Simulation summary

## monoclinic BiInF₄ (C2/c)
rMS-RPBEl results
calculated minimum direct band gap: 2.319 eV

## orthorhombic gallium vanadate (GaVO₄) (Cmcm)
r²SCAN0 results
calculated minimum direct band gap: 5.843 eV

## monoclinic SrSnS₂ (Cm), at the lattice parameters of SrSnSe₂
Hartree-Fock results
calculated minimum direct band gap: 6.050 eV

## Ag2HgSnS2Se2 (Fmm2), -2.4% biaxial strain in the (001) plane
PBEsol0 results
calculated minimum direct band gap: 1.123 eV